Task: estimate the PET-MAD-S 1.6 (machine-learned potential) result for half-Heusler ZrPdSn.
Answer: compression modulus 122 GPa